Computed values

| crystal | case | theory | distance from H to O (the 2nd nearest O) [Å] | stretching force constant between H and O (the 2nd nearest O) [eV/Å²] | distance from H to O (the 3rd nearest O) [Å] | stretching force constant between H and O (the 3rd nearest O) [eV/Å²] | distance from H to O (the 4th nearest O) [Å] | stretching force constant between H and O (the 4th nearest O) [eV/Å²] |
|---|---|---|---|---|---|---|---|---|
| monoclinic HfO2 | H_i center, charge state -1 | hybrid DFT (HSE06) | 2.14 | 3.7 | 2.15 | 3.1 | 2.24 | 2.9 |